clean W(110), surface W atom (bonded to 10 W, and to Cl of the adsorbate; level with the adsorbate-free surface's top heavy atom; one of 4 alike) beside the adsorbed product of the step BCl3 → BCl2* + Cl*, 0.88 nm⁻² coverage by RPBE ΔSCF on r2SCAN+rVV10 geometries (remark: its lab check passed, but had no case like this; the product may have lower forms) => E_B(W 4f7/2) (E_F = 0, calibrated to one experimental line) 31.24 eV, binding energy offset of the tungsten 4f7/2 photoemission peak from the substrate's own peak -0.15 eV